First-principles data

| Formula | Symmetry | Case | Method | Remark | Result |
|---|---|---|---|---|---|
| B3PAsSb | Cm | neutral Sb vacancy, 36-atom cell, from the pure elements | r²SCAN | - | energy of formation 4.24 eV |
| rhombohedral Ba4N2HBr | R-3m, No. 166 | (11-20) slab, film 10.0 angstroms in thickness | HISS | - | computed energy band gap 1.74 eV |
| La2Zn3GaGe4 | P-4m2 | - | WC | - | mean density of states in a window of roughly ±0.4 eV centred on E_F 0.344 states/eV per atom |
| trigonal La3ZnIn2 | P-3m1, No. 164 | - | MACE-MPA-0 (machine-learned potential) | without LO-TO splitting | highest-frequency Γ mode without LO–TO splitting 124 cm-1 |
| In2Ga6As6BiP | Pm | - | PBEsol | - | average volume per atom 24.7 Å^3/atom |
| monoclinic CuInSTe | Cc, No. 9 | (010) slab, film 12.4 angstroms in thickness | r²SCAN | - | surface energy 0.39 J m⁻² |
| tetragonal V6Cr3MoAl2 | I4mm, No. 107 | - | PBEsol | - | incompressibility 197 GPa |
| tetragonal Sc2NiAg | P4/mmm, No. 123 | neutral Ag_Sc, supercell size: 32 atoms | BEEF-vdW | - | mean density of states in a window of roughly ±0.4 eV centred on E_F 0.771 states/eV per atom |